Simulation summary

We ran HSEsol on the Ag$_{In}$ defect in InLa$_3$Ru (R3c) (1 out of 6) and found that its DOS near E$_F$ (about ±0.4 eV) is 0.607 states/eV per atom. We ran DFT (r2SCAN) on a neutral As vacancy (site 2 of 3) in GaAl5PAs5 (R3) (24-atom cell) and found that its average outward displacement of the defect's nearest neighbors is -0.228 Å and its largest displacement of a host atom is 0.547 Å. When a nanosheet of MoS$_2$Se$_2$Ta (P2/m) (layer number N = 1) is calculated with HSE06+D3(BJ) (remark: doubtful), the work function Φ is 6.04 eV. We ran hybrid DFT (HSE06) on the (110) facet of cerium disilicide (I4$_1$/amd) (8.6 Å thick) and found that its work function Φ is 3.63 eV. We ran DFT (r2SCAN) on the (11$\bar{2}$0) facet of C$_2$CrMo$_3$N$_2$ (P3m1) (4.2 Å thick) and found that its DOS near E$_F$ (about ±0.2 eV) is 0.645 states/eV per atom. When Pb$_3$SeSn$_2$Te$_4$ (I4/mmm) is calculated with optB88-vdW, the calculated energy gap is 0.26 eV. We ran hybrid DFT (HSE06) on Si substituting for P in CaCu4P2 (R-3m) (1 in 8) (remark: doubtful: it includes the strain energy of another functional's geometry) and found that its ΔE$_{sub}$ is 1.07 eV. When the Zn$_{Pb}$ defect in pyrite-type lead dioxide (1 out of 8) is calculated with DFT (r2SCAN), the lattice parameter a is 5.326 Å, the average of the 6 shortest interatomic distances from the doping site is 2.112 Å and the volume change per atom is -2.229 %. When the Be$_{Si}$ defect in α-quartz silica (P3$_2$21) (1 out of 9) is calculated with DFT (r2SCAN), the total magnetic moment per cell is 2 μB and the maximum site-projected spin moment is 0.403 μB. We ran AM05 on the Co$_{Cu}$ defect in wurtzite-stannite copper zinc germanium sulfide (Pmn2$_1$) (with 25% cobalt) and found that its total magnetic moment per cell is 2 μB and its maximum site-projected spin moment is 1.807 μB. When the (001) facet of CsSe$_2$V (C2/c) (10.6 Å thick) is calculated with hybrid DFT (HSE06) (remark: doubtful: this k-mesh is coarse for a metal), the electron affinity χ is 3.26 eV. When the V$_{Ir}^{0}$ defect in IrPdPt$_6$ (P4/mmm) (32-atom cell, μ$_i$ = μ$_i$(pure element)) is calculated with AM05 (remark: doubtful: it includes the strain energy of another functional's geometry), the formation enthalpy is 0.72 eV. We ran PBEsol+D3(BJ) on the Sn$_{As}$ defect in thortveitite-type calcium pyroarsenate (1 out of 6) and found that its total magnetic moment per cell is 0.993 μB and its maximum site-projected spin moment is 0.574 μB. We ran DFT (r2SCAN) on the V$_{Ba}^{0}$ defect (9-fold site) in Ba$_3$ClInSe$_4$ (I4/mcm) (supercell size: 36 atoms) and found that its average outward displacement of the defect's nearest neighbors is 0.069 Å and its largest displacement of a host atom is 0.230 Å. We ran hybrid DFT (HSE06) on the (100) facet of RuSn$_2$ (I4/mcm) (9.5 Å thick) and found that its calculated energy gap is 0.00 eV. We ran PBEsol+U on O$_5$PTa (P4/nmm) and found that its calculated energy gap is 3.84 eV. We ran DFT (r2SCAN) on the V$_{Mg}^{0}$ defect in BaGe$_3$Mg$_4$ (P4/mmm) (32-atom cell, μ$_i$ = μ$_i$(pure element)) and found that its formation enthalpy is 1.39 eV. We ran r2SCAN+rVV10 on the point defect V_Ag^× (site 2 of 2) in tetragonal AlMnAg2S4 (I-4) (32-site supercell) and found that its spin polarization P close to the Fermi level is 91.87 %, its total magnetic moment per cell is 15 μB and its maximum site-projected spin moment is 3.915 μB. We ran PET-MAD-S 1.6 (machine-learned potential) on the (100) facet of FPRaZn (P4/nmm) (8.3 Å thick) and found that its E$_{surf}$ is 0.57 J/m^2. We ran DFT (r2SCAN) on the Cu$_{Mg}$ defect in lithium niobate-type magnesium titanate (1 out of 8) and found that its lattice parameter a is 5.069 Å, its cell parameter along the c axis is 13.74 Å, its average of the 6 shortest interatomic distances from the doping site is 2.098 Å and its volume change per atom is 0.034 %. When IrMgZn (C2/m) is calculated with DFT (PBEsol), the DOS near E$_F$ (about ±0.4 eV) is 0.560 states/eV per atom. We ran DFT (r2SCAN) on the Pb$_{Cu}$ defect in CuInSSe (I2$_1$2$_1$2$_1$) (1 out of 8) and found that its lattice parameter a is 5.767 Å, its unit-cell parameter b is 5.752 Å, its cell parameter along the c axis is 11.59 Å, its average of the 4 shortest interatomic distances from the doping site is 2.851 Å and its volume change per atom is 5.239 %. When palladium silicide (P31m) is calculated with BLYP, the DOS near E$_F$ (about ±0.4 eV) is 0.229 states/eV per atom. When a neutral Sn-on-Ge antisite (next to 3 Si and 1 Sn) in Sn2Si4C3Ge3 (P1) (24-atom cell, from the pure elements) is calculated with DFT (r2SCAN), the formation enthalpy is 1.07 eV.